Calculated properties

compound; space group; case; method; remark; result
single Al adatom on bare rutile TiO2(110); -; no reaction with the surface; rev-vdW-DF2; "the same calculation in r2SCAN+rVV10 missed its lab check; an atom lies within the surface; the intact adatom is only metastable; the program warned about an electronic state; depends on the slab's thickness"; energy released on adsorbing a free atom from vacuum (positive if exothermic) 4.66 eV
reaction Rh(MeCp)(chd)* → Rh(cyclo[C(CH2)CHCHCHCH])(chd)* + H* on Rh(111) precovered with 7.6 O per nm²; -; 1.57 nm² cell, chd: 1,3-cyclohexadiene; harmonic transition-state theory on r2SCAN+rVV10//rev-vdW-DF2; "the same calculation in rev-vdW-DF2 missed its lab check on clean surfaces' barriers; the layer has a lower arrangement that the search missed; the barrier may be too high, as the path starts above the reactants' lowest state; the layer rearranges into a higher form than its reference, and a lower one may exist; the search may have missed a lower arrangement of the layer; any barrier to entering the layer is left out; the slab's lower magnetic state isn't used; may be too fast, as any rise to the separated fragments isn't counted"; log10 of the reactive sticking coefficient at 300 °C, neglecting site blocking by the layer 0.0
4H-SiC; P6₃mc; defect pair of a F-for-C substitution and a Si-on-C antisite (F_{C}–Si_{C}), 4H polytype, charge 0, spin 1/2, on the quasi-cubic site of C and the quasi-cubic site of C, about C1 symmetry, nucleus: Si with 3 C at 1.86 to 1.88 Å, with the most spin; r2SCAN on HSE06 geometries; -; spin density integrated over the atom's Voronoi cell 0.418 electrons
non-crystalline In–Ga–Zn oxide with [In]:[Ga]:[Zn] = 1:4:1; -; "O atom (bonded to 3 In; 2.74 Å from the defect) at interstitial H (charge +1; as a hydroxyl; nearest metals Ga at 2.2 Å, Zn at 2.4 Å, Ga at 2.7 Å, In at 2.8 Å and In at 2.9 Å)"; DFT-r2SCAN; "not checked against measurements; a learned potential made the glass; without the cell's charged background, about 0.2 eV higher per unit of positive charge; with the core hole its sign may differ"; "O 1s binding energy shift without final-state effects, relative to the O average in the defect-free film -0.59 eV; initial-state O 1s core-level shift (CLS) from the same atom's binding energy in the pristine structure 0.20 eV"
In-Ga-O in the amorphous phase (In:Ga at. ratio 1:5); -; "O atom (bonded to 1 In and 2 Ga; 3.99 Å from the defect) at interstitial H (charge -1; as a hydroxyl; nearest metals Ga at 2.6 Å, Ga at 2.7 Å, Ga at 2.8 Å, Ga at 2.9 Å and Ga at 3.0 Å)"; HSE06 on r2SCAN geometries; "such values missed their lab check; a learned potential made the glass; metals trap two of the electrons, and in HSE06 such forms are almost never as stable as charge +1; includes a lasting rearrangement of the glass"; nuclear quadrupole coupling constant C_Q of ¹⁷O 5.31 MHz
gas-phase abstraction Ru(MeCp)2 + CH3 → Ru(cyclo[C(CH2)CHCHCHCH])(MeCp) + CH4; -; -; ωB97M-V//ωB97X-D3(BJ); this method missed its lab check on activation energies; H(TS) − H(separated reactants) at 298 K on the doublet (S = 1/2) surface 43.3 kJ/mol
gaseous AlH3(NH3); -; name: amminetrihydridoaluminium; binary-encounter-Bethe (BEB) theory on G0W0 levels//ωB97X-D3(BJ); not checked against measurements; "total electron impact ionisation cross-section at 12 eV 0.655 Å²; total electron impact ionisation cross-section at 15 eV 1.97 Å²; total electron impact ionisation cross-section at 20 eV 3.87 Å²; total electron impact ionisation cross-section at 30 eV 6.28 Å²; total electron impact ionisation cross-section at 50 eV 7.78 Å²; total electron impact ionisation cross-section at 70 eV 7.83 Å²"
hydroxylated monoclinic HfO₂(1̄11) surface (2.3 terminal OH/nm², 2.3 bridging OH/nm²); -; "surface Hf atom (bonded to 6 O, and to Cl of the adsorbate; 1.8 Å below the adsorbate-free surface's top heavy atom; one of 2 alike) beside intact adsorbed SiMeCl3, 0.76 nm⁻² coverage"; r2SCAN on r2SCAN+rVV10 geometries; at best metastable, as a reacted form is lower; "ground-state partial charge on Hf from Bader analysis 2.64 e; q_Bader(Hf) with the core hole (hole charge included) 2.77 e; range of initial-state Hf 4f7/2 core-level shifts among like atoms (max − min) 0.23 eV"
a-SiO₂ surface at a coverage of 4.1 OH/nm²; -; band of the symmetric C-H stretch of CH2 bonded to C and N (2 modes per cell) at the reacting site before the step O-H* + (O)2Hf(NEtMe)2* → (O)3Hf(NEtMe)* + HNEtMe (earlier: Hf(NEtMe)4 binds at O-H and loses NEtMe as HNEtMe, then the grafted group loses NEtMe as HNEtMe to another O-H), supercell cross-section 1.5 nm²; r2SCAN+rVV10; "not checked against measurements; one small patch, and a learned potential made the glass"; absolute IR intensity A per cell (E-field perpendicular to the surface) 50 km/mol
Si substituted for the threefold-coordinated Al of a dangling bond backed by three N, near the interface of Si₃N₄ with the polar faces of Al₀.₂₅Ga₀.₇₅N; -; depth 0.7 Å in Al₀.₂₅Ga₀.₇₅N from interface 1 between metal-polar (0001) Al₀.₂₅Ga₀.₇₅N and Si₃N₄; DFT-HSE06; "one site in one model; this method missed its lab check"; isotropic 29Si hyperfine splitting constant of the atom bearing the most spin density, in the +1 charge state -663.3 MHz
boron-assisted abstraction MoO₂Cl₂* + B* → MoO₂Cl* + BCl* on Mo(321) precovered with 16.2 B per nm²; -; cell cross-section 1.11 nm^2; r2SCAN+rVV10//rev-vdW-DF2; "the same calculation in rev-vdW-DF2 missed its lab check on clean surfaces' barriers; the barrier may be far too high, as the path may not begin at the reactant's lowest pose; the surface itself rearranges; the layer rearranges into a higher form than its reference, and a lower one may exist; the search may have missed a lower arrangement of the layer; the clean surface's value is doubtful"; transition-state destabilization relative to the clean surface, both energies referenced to the gas (positive = less stable) 3.67 eV
HfSi(210) surface step from NH₃* + I* to NH₂* + HI* (reaction on the Si-terminated slab, bulk cell b < c < a); -; -; harmonic transition-state theory on r2SCAN+rVV10//rev-vdW-DF2; "the same calculation in rev-vdW-DF2 missed its lab check on barriers; a lower minimum lies just before the saddle"; "lg(kf/s⁻¹) at 200 °C, site-normalised, unit coverages -5.4; lg(kf/s⁻¹) at 300 °C, site-normalised, unit coverages -2.2; lg(kf/s⁻¹) at 400 °C, site-normalised, unit coverages 0.0"
Mn substituting for Si at the Σ9 (221)[1-10] symmetric tilt grain boundary in fluorite CoSi2; -; 0.79 solute atoms per nm²; LDA + Landauer transport; "the same calculation in r2SCAN missed its lab check on pure metals' clean boundaries; what a magnetic solute adds depends strongly on the functional; the functionals differ on the solute's moment; may not be converged; its magnetic state is unsure"; "specific resistance, ↑ spin channel only 5.29 fΩ m²; specific resistance, ↓ spin channel only 5.29 fΩ m²"
clean bixbyite In₂O₃(111) surface; -; "Zr atom (in Cl3Zr; bonded to 3 Cl, and to 3 O of the surface) of reacted ZrCl4 (split into Cl3Zr (on In and O) and Cl (on In)), 0.56 nm⁻² coverage"; HSE06 ΔSCF on r2SCAN+rVV10 geometries; "not checked against measurements; other products may be lower; less sure for a transition metal in a compound"; zirconium 3d5/2 core-electron binding energy shift (ΔCEBE) from Zr bonded to 4 Cl in gaseous ZrCl₄ -1.91 eV
TaN; P6̄2m; In-for-N substitution (In_{N}); RPBE on r2SCAN geometries; "not checked against measurements; may not be converged with the cell's size"; solution energy of In relative to bulk In and N₂ 11.04 eV
reaction SiH3SiH2* → SiH3* + SiH2* on Ni-terminated δ-Ni2Si(100) (axes b < a < c) precovered with 13.4 Si per nm²; -; cell cross-section 1.05 nm^2; r2SCAN+rVV10//rev-vdW-DF2; "not checked against measurements; the surface itself rearranges"; ΔrE for separately adsorbed species -0.55 eV